Crystal & Symmetry & Case & Functional & Volume per atom [Å3/atom] \\
\hline
ZnIn$_2$SnAs$_4$ & #121 & - & SG4 & 26.5 \\
Ba3Ag3Cd2InGe6 & F222 & - & PET-OMat-S (machine-learned potential) & 24.9 \\
IAtCl$_2$ & #2 & external pressure of 1 GPa & r2SCAN+D3(BJ) & 32.9 \\
Ti$_2$VPtN & #123 & - & OFR2 & 12.9 \\